{"compound": "Ti₂PtCuAl₂", "space_group": "P-6m2, hexagonal", "system": "uniaxial strain ∥ [1-100]: -1.6%", "method": "DFT (r2SCAN)", "avg. transverse strain εT [%]": 0.568}
{"compound": "Sr₃Fe₂O₄I₂", "space_group": "I4/mmm, tetragonal", "method": "hybrid DFT (HSE06)", "magnetic moment [Bohr magnetons per atom]": 0.73}
{"compound": "Zr₅TaSiC₃", "space_group": "P3m1, trigonal", "system": "keeping the Ti₅TaSiC₃ lattice", "method": "DFT (r2SCAN)", "optical reflectivity at a wavelength of 589 nm [%]": 49.40, "refractive index at 589 nm": 3.248, "extinction coefficient at 589 nm": 2.763, "refractive index at 193 nm": 1.746, "extinction coefficient at 193 nm": 2.291}
{"compound": "HfScCu₂Si₂", "space_group": "P2₁/m, monoclinic", "method": "DFT (r2SCAN)", "d_min(Cu–first shell) [angstrom]": 2.362, "longest Cu bond length in the first coordination shell [angstrom]": 3.046}
{"compound": "Y₃Lu₃Ta₂O₁₄", "space_group": "C2, monoclinic", "method": "hybrid DFT (HSE06)", "calculated minimum vertical band gap [eV]": 5.251}
{"compound": "MoRh₄", "space_group": "I4/mmm, tetragonal", "method": "r2SCAN+SOC", "remark": "doubtful", "DOS within ~0.2 eV of EF [states/eV per atom]": 1.065}
{"compound": "Sc3Sb2Te", "space_group": "C2/m", "system": "C2/m order", "method": "MACE-MPA-0 (machine-learned potential)", "bulk elastic modulus [GPa]": 63}
{"compound": "CdBi₂", "space_group": "P-3m1, trigonal", "method": "DFT (r2SCAN)", "min. optical phonon freq. at Γ (imag. as negative) [cm^-1]": 42.55}